Computed values

DFT (r2SCAN) predicts that tetragonal K₄Li₄SSeTe₂ in I4mm, tetragonal (remark: doubtful) has a directional harmonic mean hole mass ⟨1/mh*⟩⁻¹ of 0.983 mₑ.

MACE-MPA-0 (machine-learned potential) gives hexagonal AlYZn₄ intermetallic in P6/mmm, hexagonal a K0 of 74 GPa.

TM predicts that tetragonal Mg₄PtCu intermetallic in I422, tetragonal (remark: doubtful) has an average DOS within approximately ±0.2 eV of the Fermi level of 0.430 states/eV per atom.

DFT-PBEsol gives Ag5In in P-6m2 a K0 of 101 GPa.

PET-OMat-S (machine-learned potential) predicts that cubic magnesium scandium iridium silicide (MgScIrSi) in F4̄3m, cubic (remark: without LO-TO splitting) has a highest Γ-point phonon frequency of 333 1/cm.

DFT (r2SCAN) predicts that CuIn2 in I4/mcm (on the lattice of AuIn2) (remark: without LO-TO splitting) has a highest Γ-point phonon frequency of 117 1/cm.

HSEsol gives tetragonal ZnCo₂In intermetallic in P4/mmm, tetragonal an average DOS within approximately ±0.2 eV of the Fermi level of 0.284 states/eV per atom, a mean carrier speed at the Fermi energy of 7.128 10⁵ m/s, a Voigt–Reuss–Hill shear modulus of 98.63 GPa, a modulus of elasticity (Hill average) of 249.7 GPa, a polycrystalline Poisson's ratio ν (Hill average) of 0.266 and an aggregate compressional wave velocity VP of 5.631 km/s.

rev-vdW-DF2 predicts that monoclinic Cl₂HfI₄K₂ in C2/m, monoclinic (remark: without LO-TO splitting) has a highest Γ-point phonon frequency of 294 1/cm.

r2SCAN+rVV10 predicts that tetragonal platinum cobalt silicide (PtCo₂Si₂) in P4/mbm, tetragonal has an average DOS within approximately ±0.2 eV of the Fermi level of 0.561 states/eV per atom.

DFT-PBEsol predicts that trigonal Cr₇Al₂ intermetallic in P3̄m1, trigonal has a calculated electronic band gap of 0.0 eV.

HSE12s gives cubic Ge₅N₈Si in F4̄3m, cubic (+1.5% biaxial strain in the (111) plane, other dimensions held) a calculated electronic band gap of 3.2 eV.

DFT-PBEsol predicts that trigonal SSn₆Te₅ in P3̄m1, trigonal has a volume per atom of 30 Å³/atom.

DFT (r2SCAN) predicts that trigonal C₄MoSi₂Ti in P3m1, trigonal (at 4 GPa) has a length of lattice vector a of 3.144 Å, a length of lattice vector c of 10.72 Å, a density of 4.488 g/cm^3 and an average distance from each atom to its closest neighbor of 1.915 Å.

hybrid DFT (HSE06) predicts that ZrCuSi in P-6m2 has a volume per atom of 16 Å³/atom.

DFT-PBEsol gives SrYCd4 in I-4m2 (on the lattice of SrYGa4) an average DOS within approximately ±0.2 eV of the Fermi level of 0.837 states/eV per atom.

DFT (r2SCAN) predicts that BaMg2Bi2O8 in R-3 (remark: doubtful) has a directional harmonic mean hole mass ⟨1/mh*⟩⁻¹ of 1.337 mₑ.

DFT (r2SCAN) predicts that rhombohedral BIn₄Sb₅ in R3m, rhombohedral (remark: without LO-TO splitting) has a highest Γ-point phonon frequency of 517 1/cm.

DFT-PBEsol predicts that PdZnAgCu in P4mm has a calculated electronic band gap of 0.0 eV.

DFT-PBEsol predicts that LaAgMo2O8 in I-4 (remark: doubtful) has a directional harmonic mean hole mass ⟨1/mh*⟩⁻¹ of 5.047 mₑ.

DFT (r2SCAN) predicts that Gd2MnCo2 in Immm has an average DOS within approximately ±0.2 eV of the Fermi level of 0.676 states/eV per atom, a spin polarisation in the vicinity of the Fermi level of 36.25 % and a largest on-site spin moment of 7.516 Bohr magnetons.

rVV10 predicts that Sn3S3Se2Te in P3m1 has an average DOS within approximately ±0.2 eV of the Fermi level of 0.234 states/eV per atom, a Voigt–Reuss–Hill shear modulus of 14.46 GPa, a modulus of elasticity (Hill average) of 37.85 GPa, a C11 of 81.28 GPa, a C12 of 31.94 GPa and a C13 of 18.95 GPa.

SCAN gives rock salt lanthanum monoselenide an average DOS within approximately ±0.2 eV of the Fermi level of 0.560 states/eV per atom and a mean carrier speed at the Fermi energy of 7.338 10⁵ m/s.

HSE12s gives CsCl-type cobalt monosilicide a net magnetization of 0.5 μB/atom.

DD-r2SCANH gives triclinic magnesium mercury indium fluoride (MgHgIn₂F₁₀) in P1̄, triclinic a calculated minimum direct band gap of 7.450 eV.

DFT-PBEsol predicts that monoclinic YSc₂Pt₆Pd₃ intermetallic in C2/m, monoclinic has a K0 of 196 GPa.

vdW-DF2 gives orthorhombic NbTaMo₄ intermetallic in Cmmm, orthorhombic (+4.5% shear strain between [100] and [001]) an average DOS within approximately ±0.2 eV of the Fermi level of 0.493 states/eV per atom, an E_strained − E_unstrained of 13.56 meV per atom and a shear stress of 5.388 GPa.

hybrid DFT (HSE06) predicts that Fr2NaGaCl5F in I4mm (+1.8% shear strain between [110] and [001]) has a calculated electronic band gap of 4.5 eV.

DFT (r2SCAN) gives Ba2ScAuO4 in P4/mmm a density of 6.794 g/cm^3, an average distance from each atom to its closest neighbor of 2.217 Å, a length of lattice vector a of 4.127 Å, a length of lattice vector c of 8.332 Å and a mean Au-site bond distance (CN = 2) of 1.994 Å.

DFT (LDA) gives monoclinic CuInSn intermetallic in P2₁/m, monoclinic (remark: doubtful: it includes the strain energy of another functional's geometry) a formation enthalpy of 0.0 eV atom⁻¹.

PET-MAD-S 1.6 (machine-learned potential) predicts that cubic Pt₇In intermetallic in Fm3̄m, cubic has a formation enthalpy of -0.2 eV atom⁻¹.

DFT-PBEsol gives tetragonal Fe₃SnAl₂ intermetallic in P4/mmm, tetragonal a C13 of 136.1 GPa, a C33 of 294.4 GPa, a C44 of 124.9 GPa, a largest on-site spin moment of 0.748 Bohr magnetons, a polycrystalline Poisson's ratio ν (Hill average) of 0.265 and an aggregate compressional wave velocity VP of 6.549 km/s.

PBEsol+SOC predicts that rhombohedral cadmium manganese tin oxide (CdMn₂SnO₆) in R3, rhombohedral has a net magnetization of 0.8 μB/atom.